hexagonal TiWCAs [P6_3mc] / DFT (r2SCAN) / resistivity at 300 K 30.5 μΩ cm
rhombohedral La2PTe [R-3m], in the La2AsTe lattice / DFT-PBEsol / resistivity at 300 K 30.1 μΩ cm
tetragonal PtPdAgSi (platinum palladium silver silicide) [P4mm] / DFT-PBEsol / resistivity at 300 K 8.5 μΩ cm
Y4Ru3In [P4/mmm], on the lattice of Sc4Ru3In / DFT-PBEsol / resistivity at 300 K 12.6 μΩ cm
rhombohedral intermetallic BaMgCu2 [R-3m] / DFT-PBEsol / resistivity at 300 K 21.9 μΩ cm
D019 WIr3 [P6_3/mmc] / DFT (r2SCAN) / resistivity at 300 K 18.1 μΩ cm
rhombohedral V2Pd2C (vanadium palladium carbide) [R-3m] / DFT (r2SCAN) / resistivity at 300 K 27.6 μΩ cm
tetragonal intermetallic YCoIn5 [P4/mmm] / DFT (r2SCAN) / resistivity at 300 K 13.5 μΩ cm
tetragonal intermetallic CaCu2GaAl [I-4m2] / DFT (r2SCAN) / resistivity at 300 K 10.2 μΩ cm
ZrTiAu [Imma] / DFT-PBEsol (remark: doubtful) / resistivity at 300 K 102.5 μΩ cm
MgLaAu2Zn2 [P-3m1] / DFT-PBEsol / resistivity at 300 K 31.7 μΩ cm
orthorhombic VW3CN3 [Amm2], in the NbW3CN3 lattice / DFT-PBEsol / resistivity at 300 K 23.6 μΩ cm
trigonal intermetallic MoTa2W3 [P-3m1] / DFT (r2SCAN) / resistivity at 300 K 4.3 μΩ cm
Sc3Zn2In [P4/mmm] / DFT (r2SCAN) / resistivity at 300 K 27.0 μΩ cm
tetragonal intermetallic ZrVW [P4/nmm] / DFT (r2SCAN) / resistivity at 300 K 50.1 μΩ cm
tetragonal ScPt5S (scandium platinum sulfide) [P4/mmm] / DFT-PBEsol / resistivity at 300 K 39.2 μΩ cm